Calculated properties

K2IrAgH6 (space group P-3m1, trigonal) was studied in r²SCAN + SOC, where its valence-band spin splitting equals 0.00 meV, its α (VB spin splitting) equals 0.00 eV Å, its spin-orbit-induced spin splitting in the conduction band equals 0.00 meV and its SOC-induced spin-splitting parameter α (conduction band) equals 0.00 eV Å. Within r²SCAN + SOC, Li4InBr5 (space group P3m1) is found to have a valence-band spin splitting of 99 meV, a spin-orbit-induced spin splitting in the conduction band of 5 meV and a SOC-induced spin-splitting parameter α (conduction band) of 0.12 eV Å. BaAgInSe3 (space group P2_1/m, monoclinic) was studied in r²SCAN + SOC, where its valence-band spin splitting equals 0.00 meV, its α (VB spin splitting) equals 0.00 eV Å, its spin-orbit-induced spin splitting in the conduction band equals 0.00 meV and its SOC-induced spin-splitting parameter α (conduction band) equals 0.00 eV Å. Within r²SCAN + SOC, SrMg3SnN4 (space group I41/a) is found to have a valence-band spin splitting of 0.00 meV, an α (VB spin splitting) of 0.00 eV Å, a spin-orbit-induced spin splitting in the conduction band of 0.00 meV and a SOC-induced spin-splitting parameter α (conduction band) of 0.00 eV Å. Within r²SCAN + SOC, C28H20N2 (space group P-1, triclinic) is found to have a valence-band spin splitting of 0.00 meV, an α (VB spin splitting) of 0.00 eV Å, a spin-orbit-induced spin splitting in the conduction band of 0.00 meV and a SOC-induced spin-splitting parameter α (conduction band) of 0.00 eV Å. Within r²SCAN + SOC, Sr2AgAs (space group Fm-3m, cubic) is found to have a valence-band spin splitting of 0.00 meV, an α (VB spin splitting) of 0.00 eV Å, a spin-orbit-induced spin splitting in the conduction band of 0.00 meV and a SOC-induced spin-splitting parameter α (conduction band) of 0.00 eV Å. Within r²SCAN + SOC, Ca2PbGeCl8 (space group P2/m) is found to have a valence-band spin splitting of 0.00 meV, an α (VB spin splitting) of 0.00 eV Å, a spin-orbit-induced spin splitting in the conduction band of 0.00 meV and a SOC-induced spin-splitting parameter α (conduction band) of 0.00 eV Å. Within r²SCAN + SOC, BaPbI4 (space group C2/m, monoclinic) is found to have a valence-band spin splitting of 0.00 meV, an α (VB spin splitting) of 0.00 eV Å, a spin-orbit-induced spin splitting in the conduction band of 0.00 meV and a SOC-induced spin-splitting parameter α (conduction band) of 0.00 eV Å. Cs2CuBr3 (space group C2/c, monoclinic) was studied in r²SCAN + SOC, where its valence-band spin splitting equals 0.00 meV, its α (VB spin splitting) equals 0.00 eV Å, its spin-orbit-induced spin splitting in the conduction band equals 0.00 meV and its SOC-induced spin-splitting parameter α (conduction band) equals 0.00 eV Å. Tl3TaS4 (space group I-43m, cubic) was studied in r²SCAN + SOC, where its valence-band spin splitting equals 10 meV, its α (VB spin splitting) equals 0.20 eV Å, its conduction-band split-off energy equals 0.63 eV and its spin-orbit-induced spin splitting in the conduction band equals 0.00 meV. Within r²SCAN + SOC, ordered Rb0.5Na0.5I (space group R-3m, rhombohedral) is found to have a valence-band spin splitting of 0.00 meV, an α (VB spin splitting) of 0.00 eV Å, a spin-orbit-induced spin splitting in the conduction band of 0.00 meV and a SOC-induced spin-splitting parameter α (conduction band) of 0.00 eV Å. ordered AgGaTe0.5S1.5 (space group C2, monoclinic) was studied in r²SCAN + SOC, where its valence-band spin splitting equals 16 meV, its α (VB spin splitting) equals 0.41 eV Å, its spin-orbit-induced spin splitting in the conduction band equals 3 meV and its SOC-induced spin-splitting parameter α (conduction band) equals 0.27 eV Å.